hexagonal Re [P63/mmc], suspended (10-10)-oriented film, 3.11 nm in thickness,, atomic layers: 26, termination: Re (both surfaces), as-cut outer layer spacing: 0.80 Å
functional: r²SCAN
remark: not checked against measurements
E − E_bulk per atom at 0 K: 0.182 eV per atom
excess energy normalized by the nominal surface area at 0 K: 3.09 J m-2

orthorhombic RhSi [Pnma], free-standing [100] nanowire (d = 0.79 nm), 20 atoms per unit cell, composition Rh10Si10
functional: RPBE on rescaled r2SCAN geometries
remark: not checked against measurements; partly reconstructed from the ideal cut
E − E_bulk per atom at 0 K: 0.743 eV per atom
excess energy normalized by the nominal surface area at 0 K: 1.69 J m-2